HfFe2P2 in P-3m1 | DFT (r2SCAN) | formation energy from the elements -0.7 eV per atom
strontium silver bismuth antimonide (SrAg₂BiSb) in P4/nmm, No. 129 | r2SCAN+rVV10 | formation energy from the elements -0.5 eV per atom
scandium iridium germanide (Sc₂IrGe) in P2₁/m, No. 11 | DFT (r2SCAN) | formation energy from the elements -0.9 eV per atom
ThPd5Cu2 in I4/mmm | DFT (r2SCAN) | formation energy from the elements -0.6 eV per atom
Ce-Au-Sn compound CeAuSn in P6₃mc, No. 186 | DFT (r2SCAN) | formation energy from the elements -0.9 eV per atom
strontium gadolinium palladium oxide (SrGd₂PdO₅) in P4/mbm, No. 127 | DFT (r2SCAN) | formation energy from the elements -2.9 eV per atom
Ca-Pd-Au compound CaPd₂Au in R3̄m, No. 166 | DFT (r2SCAN) | formation energy from the elements -0.6 eV per atom
palladium aluminum telluride (PdAlTe₂) in R3m, No. 160 | r2SCAN+rVV10 | formation energy from the elements -0.5 eV per atom
sodium lanthanum yttrium oxide (Na₂LaYO₄) in P2/m, No. 10 | DFT (r2SCAN) | formation energy from the elements -2.9 eV per atom
cesium lithium osmium chloride (CsLiOsCl₆) in P312, No. 149 | r2SCAN+rVV10 | formation energy from the elements -1.4 eV per atom
yttrium manganese antimonide (YMnSb₃) in Pbcm, No. 57 | DFT (r2SCAN) | formation energy from the elements -0.6 eV per atom
Sc-Au-Ga compound ScAuGa₅ in P4/mmm, No. 123 | DFT (r2SCAN) | formation energy from the elements -0.3 eV per atom
scandium nickel arsenide (ScNiAs₂) in I4/mmm, No. 139 | DFT (r2SCAN) | formation energy from the elements -0.8 eV per atom
PaHSeI in R3m | r2SCAN+rVV10 | formation energy from the elements -1.2 eV per atom
potassium cadmium zinc chloride (K₂CdZnCl₆) in R3̄, No. 148 | r2SCAN+rVV10 | formation energy from the elements -1.8 eV per atom
V4Ge2N in Pbam | DFT (r2SCAN) | formation energy from the elements -0.7 eV per atom
Ca-Sc-Au compound Ca₂ScAu₂ in P4/mbm, No. 127 | DFT (r2SCAN) | formation energy from the elements -0.7 eV per atom
sodium scandium rhodium oxide (Na₃Sc₂RhO₆) in C2/m, No. 12 | DFT (r2SCAN) | formation energy from the elements -2.5 eV per atom
LiTlIn2I4 in P2/m | r2SCAN+rVV10 | formation energy from the elements -0.7 eV per atom
Zn-Ga-Bi compound ZnGa₄Bi in C2/m, No. 12 | DFT (r2SCAN) | formation energy from the elements 0.1 eV per atom
DyErGeCl₂ in P3m1, No. 156 | r2SCAN+rVV10 | formation energy from the elements -1.9 eV per atom
calcium magnesium silicide in Pnma, No. 62 | DFT (r2SCAN) | formation energy from the elements -0.5 eV per atom
Mo-Cr compound Mo₁₁Cr₅ in Pm, No. 6 | DFT (r2SCAN) | formation energy from the elements 0.1 eV per atom
Ru-Rh-Pd-Pt compound RuRhPdPt in P4mm, No. 99 | DFT (r2SCAN) | formation energy from the elements 0.0 eV per atom
praseodymium osmium germanide (Pr₃Os₄Ge₁₃) in Pm3̄n, No. 223 | DFT (r2SCAN) | formation energy from the elements -0.3 eV per atom
silver rhodium oxide (AgRhO₂) in P6₃/mmc, No. 194 | DFT (r2SCAN) | formation energy from the elements -0.7 eV per atom
Sc₄GaGeO in Cmcm, No. 63 | DFT (r2SCAN) | formation energy from the elements -1.4 eV per atom
Ca-Mg-Ag compound Ca₂Mg₅Ag₄ in Fmmm, No. 69 | DFT (r2SCAN) | formation energy from the elements -0.1 eV per atom
platinum copper boride (Pt₂CuB₂) in I4/mmm, No. 139 | DFT (r2SCAN) | formation energy from the elements -0.2 eV per atom
CuSBr in P3̄m1, No. 164 | r2SCAN+rVV10 | formation energy from the elements -0.3 eV per atom
Zr-Mo-Ga compound Zr₂MoGa₂ in P4/mbm, No. 127 | DFT (r2SCAN) | formation energy from the elements -0.5 eV per atom
barium gold gallium antimonide (Ba₂Au₃GaSb₄) in P4̄m2, No. 115 | r2SCAN+rVV10 | formation energy from the elements -0.6 eV per atom